First-principles data

When a neutral missing tungsten atom in 2H-WSe2 (24-atom supercell at +0.5% equibiaxial strain parallel to (0001), W-rich growth conditions) is calculated with rev-vdW-DF2, the formation enthalpy is 4.61 eV. When a neutral N vacancy in rock-salt ZrN (Fm-3m) (32-atom cell, Zr-rich) is calculated with PBEsol, the formation enthalpy is -0.40 eV. When a neutral missing titanium atom (site 2 of 2) in ordered Hf0.25Ti0.75O2 (#115) (supercell size: 48 atoms, reference: pure elements) is calculated with PET-OMat-S (machine-learned potential), the formation enthalpy is 14.65 eV. When a neutral missing nitrogen atom (next to 2 Si and 1 Ti) in TiSiN2O (#9) (supercell size: 30 atoms, reference: pure elements) is calculated with SevenNet-0+D3(BJ) (machine-learned potential), the formation enthalpy is 4.37 eV.